First-principles data

| formula | symmetry | system | theory | remark | electron affinity (EA) [eV] |
|---|---|---|---|---|---|
| BaHfAs2 (11-20) | #166 | 10.0 Å film | HISS+SOC | doubtful | 3.26 |
| ordered Mg0.5Cd0.5Se (010) | #8 | 10.6 Å film | DFT (r2SCAN) | - | 3.80 |
| NaLi4NBr2 (11-20) | #166 | 3.8 Å film | DFT-LDA | - | 2.40 |
| RbI3 (001) | #62 | 14.7 Å film | mBEEF | - | 4.17 |
| KTaO3 (010) | #15 | 10.6 Å film | DFT (r2SCAN) | - | 2.52 |
| Rb2TeCl2Br4 (101) | #87 | 12.2 Å film | HSEsol+SOC | - | 3.80 |
| MgGa2GeO6 (100) | #15 | 8.3 Å film | DFT (PBEsol) | - | 4.86 |
| SrCuNiF6 (100) | #5 | 10.8 Å film | DFT (r2SCAN) | - | 5.45 |
| Hf3S4SeTe | #8 | two-dimensional crystal, 2 layers | DFT-LDA | doubtful | 5.28 |
| Y2Zr2O7 (010) | #12 | 14.1 Å film | DFT-LDA | - | 2.37 |
| ThS2 (111) | #225 | 11.4 Å film | DFT (r2SCAN) | - | 3.54 |
| CuInO3 (11-20) | #160 | 6.8 Å film | DFT (PBEsol) | - | 5.62 |
| BaMgO2 (010) | #62 | 8.7 Å film | DFT (r2SCAN) | - | 1.17 |
| Li2SiO3 (110) | #36 | 4.7 Å film | DFT (r2SCAN) | - | 1.39 |
| rutile VO2 | P42/mnm | (110) surface, 6.4 Å film | hybrid DFT (HSE06) | doubtful | 5.22 |
| BeZnTe2 | - | (010) film, about 8 Å thick ({11-20} on the underlying hexagonal axes) | DFT (PBEsol) | - | 3.23 |